Si(100)-(2×1) surface with all dimers doubly occupied by Cl (one per dimer atom), one impact of a neutral 25 eV Xe atom, normal incidence, aimed 0.1 Å from the highest Si atom, on a line passing 0.75 Å from an Cl 1.9 Å above the top and 0.10 Å from an Si at the top, slab at 0 K | RPBE on r2SCAN geometries (remark: not checked against measurements; one trajectory, not a mean) | net energy change of the relaxed slab plus any departed species at rest, relative to the pristine slab and the free projectile 5.02 eV
HfO$_{2}$($\bar{1}$11) (monoclinic, fluorinated, 18.3 F/nm²), one impact of a neutral 35 eV Ar atom, θ$_{in}$ = 0°, aimed 0.1 Å from the topmost atom, here F, along a line 0.08 Å from F 1.8 Å above the top and 0.69 Å from Hf in the top level, surface at 0 K | r2SCAN+rVV10 on r2SCAN geometries (remark: not checked against measurements; one trajectory, not a mean) | net energy change of the relaxed slab plus any departed species at rest, relative to the pristine slab and the free projectile 8.22 eV